{"formula": "amorphous phase of In-Ga-Zn-O with 5:1:6 cation stoichiometry", "case": "H atom (neighbours Zn at 1.72 Å (which has 3 O), Zn at 1.79 Å (3 O); nearest O at 2.58 and 2.65 Å) with the most spin in its sphere at interstitial H (charge 0; as H on metal; nearest metals Zn at 1.7 Å, Zn at 1.8 Å, Ga at 2.9 Å, In at 3.0 Å and Zn at 3.1 Å)", "xc": "DFT (r2SCAN)", "remark": "a learned potential made the glass; the structure isn't a minimum in HSE06; this form is never the stable one in HSE06", "¹H isotropic hyperfine coupling constant [MHz]": 467, "¹H A-tensor principal value (smallest by absolute value) [MHz]": 466, "¹H HFCC (intermediate-magnitude principal component) [MHz]": 467, "strongest principal hyperfine coupling to the hydrogen-1 nucleus [MHz]": 468}
{"formula": "rhombohedral barium titanium oxide", "case": "carbon-for-titanium substitution (C_Ti), dopant-favourable growth limit, (Δμ_C, Δμ_Ti) = (0, -4.83) eV with respect to the elements", "xc": "r2SCAN with HSE06 band edges", "remark": "not checked against measurements", "formation energy (charge +4, Fermi level at VBM) [eV]": -0.99, "formation energy (charge +3, Fermi level at VBM) [eV]": -0.17, "formation energy (charge +2, Fermi level at VBM) [eV]": 1.24, "formation energy (charge 0, Fermi level at VBM) [eV]": 2.21, "formation energy (charge -2, Fermi level at VBM) [eV]": 10.95, "E_form (EF at midgap) [eV]": 2.21}
{"formula": "low-density a-InGaZnO₄ (ρ = 5.53 g/cm³)", "case": "In atom (with a share of the trapped electrons; neighbours O at 2.08, 2.27 and 2.52 Å; nearest metal Ga at 2.68 Å; 3.38 Å from the defect) at an O vacancy holding one H (charge -1; as H on metal; the missing O was bonded to 2 In, 1 Ga and 1 Zn; nearest metals Zn at 1.9 Å, Ga at 2.0 Å, In at 2.6 Å, In at 2.8 Å and Ga at 3.2 Å)", "xc": "DFT (r2SCAN)", "remark": "such values missed their lab check, which had only other elements; a learned potential made the glass; metals trap two of the electrons, and in HSE06 such forms are almost never as stable as charge +1", "¹¹⁵In nuclear quadrupole coupling constant (C_Q) [MHz]": -530, "EFG asymmetry parameter η": 0.31}
{"formula": "Si(100)-2×1:H, with a single H on every dimer atom", "case": "reaction Si-H* + MoO2Br2 → Si-Br* + MoHO2Br, surface cell area 1.18 nm²", "xc": "optB88-vdW//r2SCAN+rVV10", "remark": "r2SCAN+rVV10 missed its lab check on barriers", "activation barrier from the adsorbed state [eV]": 1.01, "energy of the transition state with respect to the separated reactants [eV]": 0.45}